Simulation summary

Compound  Symmetry  Theory  Remark  Result
tetragonal VAu  P4/nmm  LDA  doubtful  elastic stiffness c44 46.98 GPa; ν_VRH 0.418
tetragonal AlTiPt6  P4/mmm  EAM (force field)  -  elastic stiffness c44 68.88 GPa; ν_VRH 0.393; polycrystalline longitudinal elastic wave velocity vl 4.243 km s⁻¹; polycrystalline shear wave velocity 1.785 km s⁻¹; θD from elastic constants 242.4 K